{"formula": "hexagonal La₂O₃", "case": "Y-N pair (Y_La–N_O), charge 0, spin 1/2, on the O site with 6 La at a mean 2.73 Å, about Cs symmetry, nucleus: La with 6 O at 2.36 to 2.76 Å and 1 N at 2.77 Å, 2.77 Å from the atom with the most spin, mean of 2 alike", "xc": "DFT-HSE06", "remark": "the isotropic part lacks core polarization", "isotropic ¹³⁹La hyperfine coupling a [MHz]": 11.2, "axial ¹³⁹La hyperfine coupling b (A∥ = a + 2b) [MHz]": 11.2}